When a (1 0 0) slab of BaPtNiAl5 (Imm2, no. 44) (10.3 Å film) is calculated with mBEEF, the DOS within ~0.2 eV of E_F is 0.529 states/eV per atom.
We ran DFT (PBEsol) on a (11-20) slab of Co3Ni2 (R-3m, no. 166) (4.9 Å film) and found that its DOS within ~0.2 eV of E_F is 1.271 states/eV per atom, its spin polarization near the Fermi level is -69.96 % and its highest spin moment of any atom is 1.901 Bohr magnetons.
When a (1 0 0) slab of Sr2GdO4 (Pbam, no. 55) (12.2 Å film) is calculated with DFT (r2SCAN), the DOS within ~0.2 eV of E_F is 0.455 states/eV per atom, the spin polarization near the Fermi level is 100 % and the highest spin moment of any atom is 6.797 Bohr magnetons.
We ran optB86b-vdW on AlB2-type molybdenum diboride and found that its DOS within ~0.2 eV of E_F is 0.500 states/eV per atom and its mean carrier speed at the Fermi energy is 6.365 10⁵ m/s.
When the (101) surface of Ti5Se4 (I4/m) (12.9 Å film) is calculated with MS-PBEl, the DOS within ~0.2 eV of E_F is 0.843 states/eV per atom.
We ran DFT (PBEsol) on a (1 1 0) slab of Mg3Sc4Al (P4/mmm, no. 123) (7.4 Å film) and found that its DOS within ~0.2 eV of E_F is 1.275 states/eV per atom.
When a (1 0 0) slab of TiNiGe2 (P4/nmm, no. 129) (3.7 Å film) is calculated with DFT (LDA), the DOS within ~0.2 eV of E_F is 0.978 states/eV per atom.
When the (100) surface of Pt2AgGa2 (P4/mbm) (11.1 Å film) is calculated with DFT (r2SCAN), the DOS within ~0.2 eV of E_F is 0.281 states/eV per atom.
When LaPtPdAl2 (P4/nmm) is calculated with DFT (PBEsol), the DOS within ~0.2 eV of E_F is 0.786 states/eV per atom, the c11 is 153.6 GPa, the c12 is 87.52 GPa, the c13 is 108.5 GPa, the c33 is 147.8 GPa and the c44 is 30.09 GPa.
When the (110) surface of HfZrAg2 (P4mm) (12.1 Å film) is calculated with WC, the DOS within ~0.2 eV of E_F is 0.701 states/eV per atom.
We ran r²SCAN+SOC on MgMo2Si2 (P4/mbm, no. 127) and found that its DOS within ~0.2 eV of E_F is 0.148 states/eV per atom.
We ran DFT (LDA) on a (1 1 0) slab of Ir3Se2Te4 (C2/m, no. 12) (7.7 Å film) and found that its DOS within ~0.2 eV of E_F is 0.585 states/eV per atom.